First-principles data

Calculations on the Rh_Ga defect in 3C-GaP (lowest-energy structure taken separately for each charge) with r²SCAN (remark: not checked against measurements) yield a lowest of the three principal elastic dipole components, charge +1, Fermi level pinned to the VBM (positive = lattice dilation) of -4.1 eV, a second-largest principal value of the elastic dipole tensor Pij at q = +1 with the Fermi level at the valence band edge (positive sign for expansion) of -3.6 eV and a largest elastic dipole eigenvalue at charge +1, Fermi energy at the valence-band maximum (positive if the lattice expands) of 2.7 eV.
With HSE, we obtain for the Zr_i defect in HfSiO4 (space group I4_1/amd) (in the lowest-energy configuration along its migration path) (remark: a rival form or path lies close; not checked against measurements) a lowest of the three principal elastic dipole components, charge +4, Fermi level pinned to the VBM (positive = lattice dilation) of 17.8 eV, a second-largest principal value of the elastic dipole tensor Pij at q = +4 with the Fermi level at the valence band edge (positive sign for expansion) of 28.5 eV and a largest elastic dipole eigenvalue at charge +4, Fermi energy at the valence-band maximum (positive if the lattice expands) of 39.6 eV.
With r²SCAN, we obtain for the V_O–Y_Hf complex in HfZrO4 (space group Pc) (atomically ordered alloy, global-minimum geometry for each charge state q) (remark: not checked against measurements) a lowest of the three principal elastic dipole components, charge +1, Fermi level pinned to the VBM (positive = lattice dilation) of 4.6 eV, a second-largest principal value of the elastic dipole tensor Pij at q = +1 with the Fermi level at the valence band edge (positive sign for expansion) of 7.3 eV and a largest elastic dipole eigenvalue at charge +1, Fermi energy at the valence-band maximum (positive if the lattice expands) of 10.8 eV.
With r²SCAN, we obtain for the Y_La–F_O complex in hexagonal La2O3 (lowest-energy structure taken separately for each charge) (remark: not checked against measurements) a lowest of the three principal elastic dipole components, charge +1, Fermi level pinned to the VBM (positive = lattice dilation) of -4.7 eV, a second-largest principal value of the elastic dipole tensor Pij at q = +1 with the Fermi level at the valence band edge (positive sign for expansion) of -4.0 eV and a largest elastic dipole eigenvalue at charge +1, Fermi energy at the valence-band maximum (positive if the lattice expands) of -2.2 eV.
With r²SCAN, we obtain for the Br_i defect in rutile GeO2 (in the lowest-energy configuration along its migration path) (remark: a rival form or path lies close; not checked against measurements) a lowest of the three principal elastic dipole components, charge -1, Fermi level pinned to the VBM (positive = lattice dilation) of 17.2 eV, a second-largest principal value of the elastic dipole tensor Pij at q = -1 with the Fermi level at the valence band edge (positive sign for expansion) of 47.9 eV and a largest elastic dipole eigenvalue at charge -1, Fermi energy at the valence-band maximum (positive if the lattice expands) of 56.1 eV.
With DD-r2SCAN, we obtain for interstitial Rh in monoclinic HfO2 (space group P21/c) (in its lowest form at each charge) (remark: not checked against measurements) a lowest of the three principal elastic dipole components, charge -1, Fermi level pinned to the VBM (positive = lattice dilation) of 6.9 eV, a second-largest principal value of the elastic dipole tensor Pij at q = -1 with the Fermi level at the valence band edge (positive sign for expansion) of 14.6 eV and a largest elastic dipole eigenvalue at charge -1, Fermi energy at the valence-band maximum (positive if the lattice expands) of 19.7 eV.
With DD-r2SCAN, we obtain for the Li_Zn–Li_Zn complex in zincite (ZnO) (lowest-energy structure taken separately for each charge) (remark: the pair may not be bound; not checked against measurements) a lowest of the three principal elastic dipole components, charge -2, Fermi level pinned to the VBM (positive = lattice dilation) of -6.3 eV, a second-largest principal value of the elastic dipole tensor Pij at q = -2 with the Fermi level at the valence band edge (positive sign for expansion) of -6.1 eV and a largest elastic dipole eigenvalue at charge -2, Fermi energy at the valence-band maximum (positive if the lattice expands) of -5.6 eV.
With RPBE, we obtain for the V_Ti–Mn_Ti complex in α-Ti (in the lowest-energy configuration along its migration path) (remark: a rival form or path lies close; the same calculation in PBEsol missed its lab check) a minimum principal component of the elastic dipole tensor (positive = expansive) of -8.2 eV, a middle principal value of the elastic dipole tensor Pij (positive = expands the crystal) of -6.8 eV and an elastic dipole tensor, max. principal value (> 0 for expansion) of -5.4 eV.
Calculations on the Cu_i–Zr_Si complex in alpha-quartz SiO2 (space group P3_221) (lowest-energy structure taken separately for each charge) with r²SCAN (remark: the supercell may bias an open shell's anisotropy; not checked against measurements) yield a lowest of the three principal elastic dipole components, charge +2, Fermi level pinned to the VBM (positive = lattice dilation) of -6.2 eV, a second-largest principal value of the elastic dipole tensor Pij at q = +2 with the Fermi level at the valence band edge (positive sign for expansion) of 3.4 eV and a largest elastic dipole eigenvalue at charge +2, Fermi energy at the valence-band maximum (positive if the lattice expands) of 12.9 eV.
Calculations on the F_i–F_i complex in α-CaF2 (lowest-energy structure taken separately for each charge) with HSEsol (remark: the supercell may bias an open shell's anisotropy; not checked against measurements) yield a lowest eigenvalue of the elastic dipole tensor in charge state 0 (positive for lattice expansion) of 5.9 eV, a second-largest principal component of the elastic dipole tensor for charge state 0 (positive if the defect expands the lattice) of 8.7 eV and an elastic dipole tensor, max. principal value (q = 0, > 0 for expansion) of 11.2 eV.
Calculations on the V_Ga–Hf_Ga complex in β-Ga2O3 (space group C2/m) (lowest-energy structure taken separately for each charge) with r²SCAN (remark: the supercell may bias an open shell's anisotropy; not checked against measurements) yield a lowest eigenvalue of the elastic dipole tensor in charge state 0 (positive for lattice expansion) of -0.2 eV, a second-largest principal component of the elastic dipole tensor for charge state 0 (positive if the defect expands the lattice) of 2.2 eV and an elastic dipole tensor, max. principal value (q = 0, > 0 for expansion) of 10.2 eV.
With DD-r2SCAN, we obtain for the Li_i–Be_Ga complex in zincblende GaAs (space group F-43m) (lowest-energy structure taken separately for each charge) a lowest eigenvalue of the elastic dipole tensor in charge state 0 (positive for lattice expansion) of -3.1 eV, a second-largest principal component of the elastic dipole tensor for charge state 0 (positive if the defect expands the lattice) of -2.2 eV and an elastic dipole tensor, max. principal value (q = 0, > 0 for expansion) of -2.2 eV.
Calculations on Bi on Si's site next to C on Si's site in diamond cubic Si (space group Fd-3m) (in its lowest form at each charge) with r²SCAN yield a lowest of the three principal elastic dipole components, charge -1, Fermi level pinned to the VBM (positive = lattice dilation) of -9.7 eV, a second-largest principal value of the elastic dipole tensor Pij at q = -1 with the Fermi level at the valence band edge (positive sign for expansion) of -9.7 eV and a largest elastic dipole eigenvalue at charge -1, Fermi energy at the valence-band maximum (positive if the lattice expands) of 7.7 eV.
Calculations on the V_Be–In_Be complex in α-BeO (in the lowest-energy configuration along its migration path) with GGA-PBEsol (remark: a rival form or path lies close; not checked against measurements) yield a lowest of the three principal elastic dipole components, charge -1, Fermi level pinned to the VBM (positive = lattice dilation) of 11.2 eV, a second-largest principal value of the elastic dipole tensor Pij at q = -1 with the Fermi level at the valence band edge (positive sign for expansion) of 20.3 eV and a largest elastic dipole eigenvalue at charge -1, Fermi energy at the valence-band maximum (positive if the lattice expands) of 31.1 eV.
Calculations on Ca on Al's site next to Ge on Al's site in wurtzite AlN (space group P63mc) (in its lowest form at each charge) with r²SCAN (remark: not checked against measurements) yield a lowest eigenvalue of the elastic dipole tensor in charge state 0 (positive for lattice expansion) of 14.1 eV, a second-largest principal component of the elastic dipole tensor for charge state 0 (positive if the defect expands the lattice) of 17.6 eV and an elastic dipole tensor, max. principal value (q = 0, > 0 for expansion) of 19.2 eV.
With HSE, we obtain for the Ge_C–Be_C complex in C (space group Fd-3m) (lowest-energy structure taken separately for each charge) a lowest eigenvalue of the elastic dipole tensor in charge state 0 (positive for lattice expansion) of 7.7 eV, a second-largest principal component of the elastic dipole tensor for charge state 0 (positive if the defect expands the lattice) of 44.3 eV and an elastic dipole tensor, max. principal value (q = 0, > 0 for expansion) of 44.3 eV.
With DD-r2SCAN, we obtain for the Mg_B–Be_B complex in zincblende BN (lowest-energy structure taken separately for each charge) (remark: not checked against measurements) a lowest of the three principal elastic dipole components, charge -1, Fermi level pinned to the VBM (positive = lattice dilation) of 24.1 eV, a second-largest principal value of the elastic dipole tensor Pij at q = -1 with the Fermi level at the valence band edge (positive sign for expansion) of 35.6 eV and a largest elastic dipole eigenvalue at charge -1, Fermi energy at the valence-band maximum (positive if the lattice expands) of 35.7 eV.
With r²SCAN, we obtain for the N_O–F_O complex in cubic Sc2O3 (lowest-energy structure taken separately for each charge) (remark: the supercell may bias an open shell's anisotropy; not checked against measurements) a lowest of the three principal elastic dipole components, charge -1, Fermi level pinned to the VBM (positive = lattice dilation) of 5.7 eV, a second-largest principal value of the elastic dipole tensor Pij at q = -1 with the Fermi level at the valence band edge (positive sign for expansion) of 7.4 eV and a largest elastic dipole eigenvalue at charge -1, Fermi energy at the valence-band maximum (positive if the lattice expands) of 9.4 eV.
Calculations on Ti on Si's site next to interstitial O in 4H-SiC (space group P63mc) (in its lowest form at each charge) with DD-r2SCAN (remark: not checked against measurements) yield a lowest eigenvalue of the elastic dipole tensor in charge state 0 (positive for lattice expansion) of 12.6 eV, a second-largest principal component of the elastic dipole tensor for charge state 0 (positive if the defect expands the lattice) of 16.6 eV and an elastic dipole tensor, max. principal value (q = 0, > 0 for expansion) of 36.4 eV.
Calculations on the Zn_Ga–Ca_Ga complex in wurtzite GaN (space group P6_3mc) (lowest-energy structure taken separately for each charge) with r²SCAN (remark: the pair may not be bound; not checked against measurements) yield a lowest of the three principal elastic dipole components, charge -2, Fermi level pinned to the VBM (positive = lattice dilation) of 15.2 eV, a second-largest principal value of the elastic dipole tensor Pij at q = -2 with the Fermi level at the valence band edge (positive sign for expansion) of 15.3 eV and a largest elastic dipole eigenvalue at charge -2, Fermi energy at the valence-band maximum (positive if the lattice expands) of 17.8 eV.
With r²SCAN, we obtain for F on O's site next to Ga on Zr's site in monoclinic ZrO2 (space group P21/c) (in its lowest form at each charge) (remark: not checked against measurements) a lowest of the three principal elastic dipole components, charge -2, Fermi level pinned to the VBM (positive = lattice dilation) of 8.9 eV, a second-largest principal value of the elastic dipole tensor Pij at q = -2 with the Fermi level at the valence band edge (positive sign for expansion) of 12.8 eV and a largest elastic dipole eigenvalue at charge -2, Fermi energy at the valence-band maximum (positive if the lattice expands) of 21.2 eV.
Calculations on the Si_B–Si_B complex in zincblende BAs (lowest-energy structure taken separately for each charge) with HSE (remark: not checked against measurements) yield a lowest eigenvalue of the elastic dipole tensor in charge state 0 (positive for lattice expansion) of 14.8 eV, a second-largest principal component of the elastic dipole tensor for charge state 0 (positive if the defect expands the lattice) of 26.6 eV and an elastic dipole tensor, max. principal value (q = 0, > 0 for expansion) of 28.5 eV.
Calculations on the Ar_i defect in anatase TiO2 (space group I4_1/amd) (in the lowest-energy configuration along its migration path) with HSE (remark: a rival form or path lies close; not checked against measurements) yield a lowest eigenvalue of the elastic dipole tensor in charge state 0 (positive for lattice expansion) of 12.1 eV, a second-largest principal component of the elastic dipole tensor for charge state 0 (positive if the defect expands the lattice) of 14.4 eV and an elastic dipole tensor, max. principal value (q = 0, > 0 for expansion) of 16.9 eV.
With HSE, we obtain for Cl on O's site next to Zn on Cu's site in Cu2O (space group Pn-3m) (in its lowest form at each charge) (remark: the supercell may bias an open shell's anisotropy; not checked against measurements) a lowest of the three principal elastic dipole components, charge +1, Fermi level pinned to the VBM (positive = lattice dilation) of 13.7 eV, a second-largest principal value of the elastic dipole tensor Pij at q = +1 with the Fermi level at the valence band edge (positive sign for expansion) of 15.0 eV and a largest elastic dipole eigenvalue at charge +1, Fermi energy at the valence-band maximum (positive if the lattice expands) of 17.1 eV.